Calculated properties

Rh3 adsorbed on NH2-terminated α-cristobalite SiO2(101) with 4.9 groups per nm², most stable of the structures adsorbed flat | r2SCAN+rVV10 (remark: may include a change of the surface itself; the surface is metastable, as it has a lower form) | closest Rh···Rh contact within the cluster 2.38 Å | d_min to surface N 2.17 Å | total Bader charge of the cluster -0.15 e | cluster-projected net spin moment, Hirshfeld scheme 3.0 Bohr magnetons | E_adh (vs. isolated cluster at its as-adsorbed geometry, positive if bound) 2.35 eV